Simulation summary

We ran DFT-r2SCAN on a self-trapped electron in Y2SiO5 in P21/c and found that its trapping energy is 0.55 eV, its E_c − E_t is 1.48 eV and its energy cost of the lattice distortion is 0.93 eV.
We ran r2SCAN+rVV10 on a self-localized hole in monoclinic CdZn₂Te₃ in Cc (remark: no self-trapped carrier was found) and found that its trapping energy is 0.00 eV.